DFT results

Compound & Case & Theory & Remark & Result \\
\hline
a-Al2O3 with an OH site density of 7.2 sites/nm² & reaction O-H* + AsH3 → O-AsH2* + H2 (with that O pulled off the surface in the product's settled form, so that the unit has no bond to the surface), cell footprint 1.11 nm² & ωB97M-V//r²SCAN+rVV10 & r2SCAN+rVV10 missed its lab check on barriers; a lower path may exist; one patch of a glass that a learned potential made; the slab has a lower form & activation barrier relative to the adsorbed state 2.23 eV; apparent activation energy relative to the separated reactants 1.82 eV \\
clean Ru(0001) & reaction CCTBA → Co2(CO)5(C6H10)* + CO* (CCTBA = dicobalt hexacarbonyl tert-butylacetylene) at a full inhibitor layer of butanethiol (bound by BuSH → C4H9S* + ½ H2; 5.7 per nm²), less one molecule per cell,, cell footprint 1.57 nm² & rev-vdW-DF2//r²SCAN+rVV10 & not checked against measurements; a spectator ligand has slipped on or left its metal; other bonds change too & reaction energy with the products still adsorbed, referenced to the separated reactants 1.13 eV \\
bare Cu(100) vs. methylated amorphous SiO2 standing in for SiOCH, σ(Si-CH3) = 2.8 nm⁻², σ(OH) = 1.4 nm⁻² & initial uptake of bis(ethylcyclopentadienyl)ruthenium with no inhibitor, P_prec = 10 Pa & transition-state theory on r²SCAN+rVV10 (no better than guessing on published processes) & this method missed its lab check on sticking probabilities; first steps on ideal surfaces, not a film's selectivity; one patch of a glass that a learned potential made; the limits are for a further step that takes 1 s or no time; the slab may have a lower form; this approach missed its lab check on selectivity; uptake on Cu(100) may be too high; uptake on SiOCH may be too high & lower limit of log10 of the uptake-rate ratio Cu(100)/SiOCH at 150 °C 17.1; upper limit of log10 of the uptake rate on Cu(100) over that on SiOCH at 150 °C 22.8 \\
clean Cu(100) & reaction Hf(NMe2)4 → C8H23HfN4* + H* (by C-H scission; Hf(NMe2)4 = tetrakis(dimethylamido)hafnium) at a full inhibitor layer of aniline (bound by aniline → C6H6N* + ½ H2; 3.9 per nm²), 10 Pa gas pressure, 1.01 nm² cell & transition-state theory on optB88-vdW//r²SCAN+rVV10 & not checked against measurements; with estimated vibrations & Arrhenius activation energy of the reaction from the adsorbed state at 250 °C 1.80 eV; log10 k_fwd (k_fwd in s⁻¹, adsorbed reactant) at 250 °C -7.4; log10(k_−1/s⁻¹) for the reverse step at 250 °C 5.3; log10 of the reaction probability per surface collision at 250 °C -17.7 \\
clean W(110) & reaction Mo(C6H6)2 → C12H11Mo* + H* (by C-H scission) at a full inhibitor layer of butanethiol (bound by BuSH → C4H9S* + ½ H2; 6.1 per nm²), less one molecule per cell,, cell footprint 1.48 nm² & r²SCAN+rVV10 & the inhibitors move aside, over an unknown barrier; the reference layer relaxed to a lower form & C–H distance between the reacting atoms in the transition state 1.56 Å; H–W distance between the reacting atoms in the transition state 1.86 Å; C–W distance between the reacting atoms in the transition state 3.42 Å \\
a-Si3N4 surface bearing 4.3 NH2 groups and 4.3 NH groups per nm² & reaction N-H* + APTES → N-Si(OEt)2(C3H8N)* + EtOH (APTES = (3-aminopropyl)triethoxysilane), 10 Pa gas pressure, 1.16 nm² cell & transition-state theory on rev-vdW-DF2//r²SCAN+rVV10 & this method missed its lab check on sticking probabilities; a higher saddle may lie on the way; an unconfirmed saddle; an upper limit; crowded by its periodic images; from a constrained structure, not a true saddle; its edge-sharing tetrahedra may be unusually reactive; one patch of a glass that a learned potential made; the slab has a lower form; with estimated vibrations & log10 k_fwd (k_fwd in s⁻¹, adsorbed reactant) at 250 °C -0.8 \\
a-HfO2 with an OH site density of 6.7 sites/nm² & MoOCl4 adsorbed, 10 Pa gas pressure, 1.19 nm² cell & transition-state theory on r²SCAN+rVV10 & not checked against measurements; includes a rearrangement of the surface; one patch of a glass that a learned potential made & log10 of the equilibrium fractional coverage by the intact molecule at 250 °C, ignoring reactions 0.0 \\
clean Ir(111) & MoF6 adsorbed, cell footprint 1.02 nm² & r²SCAN+rVV10 & the adsorbed molecule has a nearly broken bond & shortest molybdenum–iridium distance, from the molecule to the surface 2.37 Å; shortest fluorine–iridium distance, from the molecule to the surface 2.03 Å; maximum Mo-F bond elongation upon adsorption 21 %; net charge of the adsorbed molecule by Bader charge analysis -0.92 e \\
clean Co(0001) & reaction [C4H10O3P]* + Ru(tmm)(CO)3 → [C4H10O3P]Ru(tmm)(CO)2* + CO (Ru(tmm)(CO)3 = tricarbonyl(trimethylenemethane)ruthenium) at a full inhibitor layer of butylphosphonic acid (bound by BuPO3H2 → PC4H10O3* + ½ H2; 5.4 per nm²), less one molecule per cell,, cell footprint 1.47 nm² & optB88-vdW//r²SCAN+rVV10 & not checked against measurements; an unconfirmed saddle; the top may be a constrained point on the way into the layer & apparent activation energy relative to the separated reactants 2.94 eV; activation barrier relative to the adsorbed state 3.81 eV \\
bare cubic TaN(100), distorted & reaction Ru(acac)3 → C15H20O6Ru* + H* (by C-H scission, on the surface's metal atoms; Ru(acac)3 = tris(acetylacetonato)ruthenium), 10 Pa gas pressure, 1.54 nm² cell & transition-state theory on r²SCAN+rVV10 & this method missed its lab check on sticking probabilities; crowded by its periodic images; the adsorbed molecule has a nearly broken bond; the ideal slab's distortion is peculiar to this cell; with estimated vibrations & lg(A/s⁻¹) for the forward reaction of the adsorbed reactant, T = 250 °C 12.0; log10 k_fwd (k_fwd in s⁻¹, adsorbed reactant) at 250 °C 5.1 \\
wurtzite CoO(0001) with 5.7 bridging OH per nm² (a model of cobalt's native oxide), carrying the product of Ru(dmbd)(CO)3 → Ru(dmbd)(CO)2* + CO & reaction Ru(dmbd)(CO)2* + H2 → Ru(dmbd)(CO)2(H2) (which leaves the surface), cell footprint 1.40 nm² & optB88-vdW//r²SCAN+rVV10 & not checked against measurements; other bonds change too; this method nearly closes the oxide's gap & reaction energy with the products still adsorbed, referenced to the separated reactants 0.36 eV; reaction energy between isolated reactants and isolated products 1.60 eV; by-product desorption energy 1.24 eV \\
a-SiO2 with an OH site density of 4.1 sites/nm² & reaction O-H* + Ru(tmm)(CO)3 → O-Ru(CO)3(tmm·H)* (Ru(tmm)(CO)3 = tricarbonyl(trimethylenemethane)ruthenium) at a full inhibitor layer of phenol (bound by phenol + OH* → C6H5O* + H2O; 4.1 per nm²), less one molecule per cell,, 10 Pa gas pressure, 1.45 nm² cell & transition-state theory on optB88-vdW//r²SCAN+rVV10 & not checked against measurements; from a constrained structure, not a true saddle; one patch of a glass that a learned potential made; the product can fall back, so it assumes a further step that takes 1 s; the slab has a lower form; with estimated vibrations & log10 of net reaction events per site per second at 150 °C, disregarding competing reactions -27.9; log10 of net reaction events per site per second at 250 °C, disregarding competing reactions -25.3; log10 of net reaction events per site per second at 350 °C, disregarding competing reactions -23.5 \\
bare C54 TiSi2(001) surface & reaction Ru(EtCp)(dmpd) → Ru(EtCp)* + dmpd* (Ru(EtCp)(dmpd) = (2,4-dimethylpentadienyl)(ethylcyclopentadienyl)ruthenium), 10 Pa gas pressure, 1.57 nm² cell & transition-state theory on r²SCAN+rVV10 & this method missed its lab check on sticking probabilities; a higher saddle may lie on the way; the adsorbed molecule has a nearly broken bond; the saddle may be that of another motion; the slab has a lower form & Arrhenius activation energy of the reaction from the adsorbed state at 250 °C 0.75 eV; lg(A/s⁻¹) for the forward reaction of the adsorbed reactant, T = 250 °C 14.6; log10 k_fwd (k_fwd in s⁻¹, adsorbed reactant) at 250 °C 7.4 \\
clean Pt(111) & MoCl5 adsorbed on a full inhibitor layer of butanethiol (bound by BuSH → C4H9S* + ½ H2; 5.4 per nm²), 10 Pa gas pressure, 1.67 nm² cell & transition-state theory on rev-vdW-DF2//r²SCAN+rVV10 & not checked against measurements; each molecule is taken to wait as the bound ion; the adsorbed precursor is ionized, so this holds only at about one per cell; with estimated vibrations & log10 of the equilibrium fractional coverage by the intact molecule at 400 °C, ignoring reactions -5.5 \\
TiN(111), with a full layer of O in the places of the next N, and H on one O in three, carrying the product of O-H* + Ru(EtCp)2 → O-Ru(EtCp)* + EtCpH & reaction Ru(EtCp)* + H2 → RuH(EtCp)* + H* (with that H on an atom that held the fragment), 0.93 nm² cell & rev-vdW-DF2//r²SCAN+rVV10 & not checked against measurements; the precursor's own reaction is doubtful; the reference surface relaxed to a lower form & activation barrier relative to the adsorbed state 0.59 eV; apparent activation energy relative to the separated reactants 0.48 eV; reaction energy with the products still adsorbed, referenced to the separated reactants 0.32 eV \\
hydroxylated monoclinic ZrO2(-111), with 4.5 bridging OH per nm², carrying the product of O-H* + MoO2(acac)2 → O-MoO2(acac)* + Hacac & reaction MoO2(acac)* + H2 → (MoO2(acac)·H2)* (with its H-H bond parted), 10 Pa gas pressure, 1.33 nm² cell & transition-state theory on ωB97M-V//r²SCAN+rVV10 & not checked against measurements; a lower path may exist; with estimated vibrations & log10 k_fwd (k_fwd in s⁻¹, adsorbed reactant) at 250 °C -3.9 \\